Computed values

Task: estimate the r²SCAN result for YBeBO4 (space group I-4, no. 82).
Answer: volume 9.6 Å³/atom

Q: What does r²SCAN give for CaMg3Nb5 (space group P21/m, no. 11)?
A: The volume is 21.4 Å³/atom.

Task: estimate the r²SCAN result for Cs2AuSn (space group I-4c2).
Answer: density 5.64 g/cm³, energy above competing phases 42 meV/atom and cohesive energy 2.35 eV/atom

Task: estimate the r2SCAN+rVV10 result for a (10-10) slab of CdZnSnBiSbTe (space group P3m1, no. 156).
Answer: surface energy 0.51 J/m2

Q: What does r²SCAN give for L10 NiPd (space group P4/mmm, no. 123)?
A: The net moment is 0.60 μB/atom.

Q: What does r2SCAN+rVV10 give for Mg2SiTe4 (space group P-42c, no. 112)?
A: The net moment is 0.00 μB/atom.

Q: What does r²SCAN give for V5Ru2Pt3 (space group Cmmm, no. 65)?
A: The volume is 14.0 Å³/atom.

Q: What does r²SCAN give for SrGa2GeN4 (space group P21, no. 4)?
A: The density is 5.65 g/cm³, the energy above competing phases is 59 meV/atom and the cohesive energy is 4.45 eV/atom.

Task: estimate the r²SCAN result for a (010) slab of LiAlW2N4 (space group Pnnm, no. 58).
Answer: surface energy 2.36 J/m2

Q: What does r2SCAN+U give for manganese ferrite (space group R-3, no. 148)?
A: The largest atomic moment is 4.01 μB, the magnetisation is 0.00 T and the lead of parallel spins over the best other order is -274 meV per magnetic atom.
In the lab, MnFe2O4 (spinel, Fd-3m) shows an ordered moment of 4.6 μB (for Mn, 4.2 K, tetrahedral A-site average, about 81% Mn, rest Fe, neutron diffraction) and a saturation magnetisation of 0.52 T.

Task: estimate the r2SCAN+DMFT at 600 K with a fixed double counting, paramagnetic result for ZrTiMn2Ge2 (space group Amm2, no. 38).
Answer: paramagnet's gap by DMFT 0.0 eV and instantaneous local moment by DMFT 2.59 μB

Q: What does HSE give for ScOsO4 (space group P21212, no. 18)?
A: The mean altermagnetic splitting in HSE06 is 0.054 eV.

Task: estimate the r²SCAN result for Tl5PbSi3 (space group P21/m, no. 11).
Answer: net moment 0.00 μB/atom

Q: What does r2SCAN+U give for CoAsO4 (space group I41md, no. 109)?
A: The mean voltage with Li down to 1.5 V is 3.09 V, the capacity for Li down to 1.5 V is 406 mAh/g, the change of volume with Li down to 1.5 V is 75 % and the share of the capacity that fully reducing Co could supply is 100 %.

Q: What does r2SCAN+U+rVV10 give for CrWF7 (space group P-1, no. 2)?
A: The volume is 12.3 Å³/atom.

Q: What does r²SCAN give for Y2ZnRuO6 (space group P21/m) (remark: the magnetic order is undecided)?
A: The magnetisation is 0.00 T.